Simulation summary

Formula	Symmetry	System	Theory	Result
Ag2CeAs2	P-3m1	-	PBE	frequency of the lowest Γ-point optical mode (negative values denote imaginary frequencies) 68.42 1/cm
wurtzite AlAs	P63mc	on the lattice of GaAs	PBEsol	frequency of the lowest Γ-point optical mode (negative values denote imaginary frequencies) 66.02 1/cm
Br5 Mg4 P1	P-62m	-	PBE	frequency of the lowest Γ-point optical mode (negative values denote imaginary frequencies) 46.27 1/cm; average electronic part of the relative permittivity 3.778; mean long-wavelength refractive index 1.944; ne − no 0.131
CuPt-ordered In2PAs	-	-2% (0001) biaxial strain	PBEsol	frequency of the lowest Γ-point optical mode (negative values denote imaginary frequencies) 44.41 1/cm